Calculated properties

* tetragonal Zn2AuInS4 (I-42m): r²SCAN Bader volume averaged over Zn sites 13.3 Å³, Bader volume averaged over Au sites 25.4 Å³, Bader volume averaged over In sites 18.4 Å³, Bader volume averaged over S sites 25.8 Å³
* monoclinic IrSbTe (P2_1/c): r²SCAN tellurium 5s occupation number per atom 1.8, normalized first moment of the occupied Te 5s projected density of states about the VBM -12.47 eV, tellurium 5p occupation number per atom 4.1, normalized first moment of the occupied Te 5p projected density of states about the VBM -4.27 eV
* triclinic MgNi2Fe3Sb(PO4)6 (P1): r2SCAN+U shifted to the HSE06 gap calculated absorption edge offset above E_g 0.06 eV, direct absorption onset at α = 10 μm⁻¹ 4.29 eV, 589 nm absorption coefficient due to k-conserving transitions 0.00 per μm, ideal solar cell efficiency for a 0.5 μm thick absorber with direct absorption only 7.6 %
* monoclinic Y3Ir7Si4 (C2/m): r²SCAN average net Bader charge per Y atom 1.78 e, average net Bader charge per Ir atom -1.26 e, average net Bader charge per Si atom 0.86 e
* rhombohedral Sr2Pt3Ge (R-3m): r²SCAN average net Bader charge per Sr atom 1.35 e, average net Bader charge per Pt atom -0.91 e, average net Bader charge per Ge atom 0.03 e
* orthorhombic ZrIrAl (Amm2): r²SCAN unscreened free-electron (Drude) plasma energy 2.84 eV, minimum principal-axis bare plasma energy ħω_p,min 2.59 eV, lowest plasmon energy ħω_pl 16.45 eV, −ε′/ε″ (633 nm) 0.08, total solar absorptance of an opaque surface 41 %, luminous transmittance of a 10 nm thick film 23 %
* orthorhombic Ni6ZnAl5 (Cmmm): r²SCAN D(E_F) 0.43 per eV per atom
* hexagonal Sc6GaSn2 (P-62m): r²SCAN mean interband ε″ (800–2500 nm) 18
* rhombohedral RbBiSe2 (R-3m): HSE calculated energy band gap 1.71 eV
* monoclinic TaNbGe4 (C2/m): r²SCAN magnitude of C_Q(Nb) 16.8 MHz, frequency of the uppermost Nb NQR line 2.80 MHz
* CaNi2RhB (P4/mmm): r²SCAN volume-normalized absorption cross section of a small nanosphere in water (400–700 nm) 19 μm²/μm³, volume-normalized absorption cross section of a small nanosphere in water (700–1350 nm) 3.1 μm²/μm³
* Heusler Rh2CuSn (Fm-3m): r²SCAN volume-normalized absorption cross section of a small nanosphere in water (400–700 nm) 19 μm²/μm³, volume-normalized absorption cross section of a small nanosphere in water (700–1350 nm) 5.7 μm²/μm³
* triclinic C6H8N2O2S (P-1): r2SCAN+rVV10 shifted to the HSE06 gap direct absorption onset at α = 1 μm⁻¹ 4.26 eV, calculated absorption edge offset above E_g 0.57 eV, direct absorption onset at α = 10 μm⁻¹ 4.46 eV, 589 nm absorption coefficient due to k-conserving transitions 0.00 per μm, ideal solar cell efficiency for a 0.5 μm thick absorber with direct absorption only 0.2 %
* tetragonal La2MgCu4Al3 (P-4m2): r²SCAN volume-normalized absorption cross section of a small nanosphere in water (400–700 nm) 24 μm²/μm³, volume-normalized absorption cross section of a small nanosphere in water (700–1350 nm) 5.4 μm²/μm³
* SrMn2V2O8 (I41cd): r2SCAN+U E_f -2.56 eV atom⁻¹
* Tl2MgSnO6 (R3): r²SCAN hull distance 15 meV atom⁻¹, crystal binding energy relative to isolated atoms 4.16 eV atom⁻¹, theoretical density 8.62 g/cc, E_form (SOC) -1.517 eV atom⁻¹